First-principles data

Crystal & Symmetry & Functional & Remark & Result \\
\hline
K2Dy4Cu4S9 & C2/m, monoclinic & r²SCAN+rVV10 & 4f levels left out & theoretical band gap 1.0 eV \\
SrLaMnSbO6 & Pc, monoclinic & r2SCAN meta-GGA & - & largest atomic moment 4.14 μB; magnetisation 0.00 T; lead of parallel spins over the best other order -24 meV per magnetic atom \\